Computed values

We ran DFT (PBEsol) on Hf₃O₈V (C2/m, no. 12) and found that its ΔHf is -3.28 eV/atom.
We ran DFT (PBEsol) on N₂NbTi (Imma, no. 74) and found that its ΔHf is -1.59 eV/atom.
We ran DFT (r2SCAN) on Cu3Te2 (P4mm) and found that its ΔHf is -0.06 eV/atom.
We ran DFT-LDA on InGa2AlO6 (R3) (remark: doubtful: it includes the strain energy of another functional's geometry) and found that its ΔHf is -2.33 eV/atom.
We ran DFT (PBE) on Pb₃SSe₂ (I4/mmm, no. 139) and found that its ΔHf is -0.56 eV/atom.
When Ag2BiPS4 (C2/m) is calculated with PET-OMat-S+D3(BJ) (machine-learned potential), the ΔHf is -0.16 eV/atom.
We ran vdW-DF-cx on IrNb₂O₈W (Cmm2, no. 35) (remark: doubtful: it includes the strain energy of another functional's geometry) and found that its ΔHf is -2.13 eV/atom.
When Na3TaNb2O9 (Cmmm) is calculated with SevenNet-0 (machine-learned potential), the ΔHf is -2.51 eV/atom.
We ran DFT (r2SCAN) on calcium difluoride (CaF₂) (P4/mmm, no. 123) (remark: doubtful: it includes the strain energy of another functional's geometry) and found that its ΔHf is -4.01 eV/atom. As measured, CaF2 (fluorite, Fm-3m) has a formation enthalpy of -1219.6 kJ/mol (298.15 K).
We ran DFT (PBEsol) on Ag₇AuInPb (Pm, no. 6) and found that its ΔHf is 0.08 eV/atom.
When ordered NaBr₀.₇₅Cl₀.₂₅ (Pm-3m, no. 221) is calculated with DFT (r2SCAN), the ΔHf is -1.95 eV/atom.
We ran DFT (PBEsol) on AlAs₂Ga₂P (P3m1, no. 156) and found that its ΔHf is -0.38 eV/atom.
We ran DFT (PBE) on N₂OZr₂ (Pnma, no. 62) (remark: doubtful: it includes the strain energy of another functional's geometry) and found that its ΔHf is -2.05 eV/atom.
We ran PET-MAD-S 1.6 (machine-learned potential) on CuIn₄ (C2/m, no. 12) (remark: doubtful: it relaxed to a cell whose proportions differ from the given one's by over 8%) and found that its ΔHf is 0.06 eV/atom.
We ran PET-MAD-S 1.6 (machine-learned potential) on ordered TiVSi₁.₅Ge₀.₅ (Pmm2, no. 25) and found that its ΔHf is -0.36 eV/atom.
We ran PBE+D3 on ordered In₀.₈₇₅Ga₀.₁₂₅Te₀.₁₂₅Se₀.₈₇₅ (P3m1, no. 156) (remark: doubtful: it includes the strain energy of another functional's geometry) and found that its ΔHf is -0.52 eV/atom.